{"formula": "the gas-phase reaction Ti(N(CH3)2)3Cp → Ti(N(CH3)2)3 + Cp", "xc": "optB88-vdW//PBE0-D3(BJ)", "remark": "not checked against measurements", "reaction enthalpy at 298 K [kJ/mol]": 340.3}
{"formula": "gas-phase silylation reaction VOCl3 + SiH4 → VO(SiH3)Cl2 + HCl", "xc": "PW6B95-D3(BJ)//ωB97X-D3(BJ)", "remark": "not checked against measurements; a species has a lower, rearranged form", "reaction enthalpy at 298 K [kJ/mol]": 98.9}
{"formula": "gas-phase reaction Al(N(CH3)2)2(MeCp) → AlH(N(CH3)2)(MeCp) + CH3NCH2", "xc": "RPBE//PBE0-D3(BJ)", "remark": "not checked against measurements", "reaction enthalpy at 298 K [kJ/mol]": 86.7}
{"formula": "the gas-phase reaction AlH2(tBu) → AlH3 + Me2C=CH2", "xc": "PBE0-D3(BJ)", "remark": "not checked against measurements", "reaction enthalpy at 298 K [kJ/mol]": 95.8, "reaction entropy at 298 K and 1 bar [J/(mol K)]": 136}